First-principles data

compound	symmetry	system	functional	remark	result
Br1 Cl2 Li3	C2/m	Se_Br defect, 1 in 5	optB88-vdW	-	net μ_spin per cell 1 Bohr magnetons; largest single-site spin moment (m_max) 0.655 Bohr magnetons
TiNbCN	P-6m2	Mn substituting for Ti (next to 5 N), 16.7% Mn	hybrid DFT (HSE06)	doubtful	net μ_spin per cell 4.529 Bohr magnetons
Ba2 O6 Sn1 Zr1	Fm-3m	v_Zr^× defect, 40-atom cell	DFT (PBE)	doubtful: the moment doesn't fit the electron count, so bands are partly filled on this k-mesh	net μ_spin per cell 3.334 Bohr magnetons; largest single-site spin moment (m_max) 0.291 Bohr magnetons
Cr1 Li4 Mo1 O8	Amm2	v_Li^× defect (site 2 of 3), 28-atom cell	DFT (PBEsol)	-	net μ_spin per cell 0.963 Bohr magnetons; largest single-site spin moment (m_max) 0.162 Bohr magnetons
Li2 O6 Ti1 W1	R3	substitutional vanadium on the W site, 1 in 4	WC	doubtful	net μ_spin per cell 0.946 Bohr magnetons; largest single-site spin moment (m_max) 0.135 Bohr magnetons
S7 Se1 Sn2 Ti2	P3m1	Al_Sn defect (site 2 of 2), 1 in 6	DFT (PBE)	doubtful: the moment doesn't fit the electron count, so bands are partly filled on this k-mesh	net μ_spin per cell 0.614 Bohr magnetons; largest single-site spin moment (m_max) 0.051 Bohr magnetons
ordered GaSe0.875S0.125	P3m1	H_i^× defect, 48-atom cell	PBE+D3(BJ)	doubtful	net μ_spin per cell 0.250 Bohr magnetons; largest single-site spin moment (m_max) 0.036 Bohr magnetons
Al1 As5 Ga1 In3	Cm	In_As^× defect (next to 3 Al and 1 In), 30-atom cell	DFT-LDA	doubtful	net μ_spin per cell 0.220 Bohr magnetons; largest single-site spin moment (m_max) 0.073 Bohr magnetons
SnSiO4	P2	N substituting for O (site 2 of 6), 4.17% N	DFT (PBE)	-	net μ_spin per cell 1 Bohr magnetons
Cd1 H2 O2	-	F_O defect in a sheet, 1 in 14	DFT (r2SCAN)	doubtful: the moment doesn't fit the electron count, so bands are partly filled on this k-mesh	net μ_spin per cell 0.556 Bohr magnetons; largest single-site spin moment (m_max) 0.012 Bohr magnetons
Nb1 O5 Ta1	Pm	Nb_i^× defect, under +1% of biaxial strain in the (001) plane (on the ordered crystal's own axes), 28-atom cell	DFT (PBEsol)	doubtful	net μ_spin per cell 0.265 Bohr magnetons; largest single-site spin moment (m_max) 0.070 Bohr magnetons
WMoS3Se	P3m1	neutral S-on-Mo antisite, 24-atom cell	DFT-LDA	-	net μ_spin per cell 0.006 Bohr magnetons; largest single-site spin moment (m_max) 0.001 Bohr magnetons
LiZnSb	F-43m	Si substituting for Sb, 1 in 8	DFT (r2SCAN)	doubtful	net μ_spin per cell 0.400 Bohr magnetons; largest single-site spin moment (m_max) 0.024 Bohr magnetons
K2NaGaAs2	C2/c	Ti substituting for Ga, 1 in 4	DFT (r2SCAN)	doubtful	net μ_spin per cell 1 Bohr magnetons
Ca1 Mg1 O3 Zn1	P3m1	v_Zn^× defect, 24-atom cell	DFT (r2SCAN)	-	net μ_spin per cell 2 Bohr magnetons; largest single-site spin moment (m_max) 0.406 Bohr magnetons
cubic spinel zinc gallium oxide	-	v_Zn^× defect, 28-atom cell	DFT-LDA	-	net μ_spin per cell 2 Bohr magnetons; largest single-site spin moment (m_max) 0.275 Bohr magnetons
K6 O7 Si2	P2_1/c	v_K^× defect (site 1 of 3), 30-atom cell	WC	-	net μ_spin per cell 1 Bohr magnetons; largest single-site spin moment (m_max) 0.113 Bohr magnetons
indium monoarsenide (InAs)	-	v_As^× defect, 32-atom cell	DFT (PBE)	doubtful: the moment doesn't fit the electron count, so bands are partly filled on this k-mesh	net μ_spin per cell 0.748 Bohr magnetons; largest single-site spin moment (m_max) 0.043 Bohr magnetons
rock-salt sodium fluoride	Fm-3m	Cd_Na defect, 1 in 16	DFT (PBE)	-	net μ_spin per cell 0.988 Bohr magnetons; largest single-site spin moment (m_max) 0.235 Bohr magnetons
ordered PbBr0.5I1.5	P3m1	v_Pb^× defect (next to 3 Br and 3 I), 24-atom cell	PBE+D3	-	net μ_spin per cell 0.000 Bohr magnetons; largest single-site spin moment (m_max) 0.000 Bohr magnetons
In1 Ni2 O6 Sb1	R3	Zn_Ni defect (site 1 of 2), 25% Zn	PBE+U	not the ground state	net μ_spin per cell 6 Bohr magnetons; largest single-site spin moment (m_max) 1.805 Bohr magnetons
barium tungsten oxide (BaWO4)	C2/c	N_O defect, 1 in 16	DFT (r2SCAN)	-	net μ_spin per cell 1 Bohr magnetons
SnGeSi2O8	Cmmm	Bi substituting for Ge, 1 in 4	revPBE	doubtful	net μ_spin per cell 0.922 Bohr magnetons
Ga1 In1 Se1 Te1	P-6m2	Bi_Se defect, 25% Bi	HSE06+D3(BJ)	doubtful	net μ_spin per cell 0.000 Bohr magnetons; largest single-site spin moment (m_max) 0.000 Bohr magnetons
stannite CZGeS	I-42m	v_Ge^× defect, 32-atom cell	BLYP+D3(BJ)	-	net μ_spin per cell 0.046 Bohr magnetons; largest single-site spin moment (m_max) 0.003 Bohr magnetons
ordered In0.5Al0.5P	P-4m2	v_Al^× defect, 32-atom cell	DFT (PBEsol)	doubtful	net μ_spin per cell 0.432 Bohr magnetons; largest single-site spin moment (m_max) 0.027 Bohr magnetons
tungsten(IV) telluride (WTe2)	-	Sb_Te defect in a sheet, under +1% of biaxial strain in its plane, 7.14% Sb	DFT (PBEsol)	doubtful: the moment doesn't fit the electron count, so bands are partly filled on this k-mesh	net μ_spin per cell 0.537 Bohr magnetons; largest single-site spin moment (m_max) 0.042 Bohr magnetons
boron nitride (BN)	-	Si_B defect in a sheet, 25% Si	revPBE+D3(BJ)	-	net μ_spin per cell 1 Bohr magnetons; largest single-site spin moment (m_max) 0.099 Bohr magnetons
Hf3 S1 Se5	P3m1	H_i^× defect, 36-atom cell	DFT (PBE)	doubtful: the moment doesn't fit the electron count, so bands are partly filled on this k-mesh	net μ_spin per cell 0.747 Bohr magnetons; largest single-site spin moment (m_max) 0.175 Bohr magnetons
SiP	-	neutral Si-on-P antisite (site 3 of 3) in a sheet, 36-atom cell	DFT (PBEsol)	-	net μ_spin per cell 1 Bohr magnetons; largest single-site spin moment (m_max) 0.200 Bohr magnetons
ordered LiBr0.75Cl0.25	Pm-3m	S_Br defect, 1 in 12	TPSS	-	net μ_spin per cell 1 Bohr magnetons; largest single-site spin moment (m_max) 0.544 Bohr magnetons
B3 aluminum monophosphide	-	Al_i^× defect, 32-atom cell	SCAN	doubtful: the moment doesn't fit the electron count, so bands are partly filled on this k-mesh	net μ_spin per cell 0.778 Bohr magnetons; largest single-site spin moment (m_max) 0.015 Bohr magnetons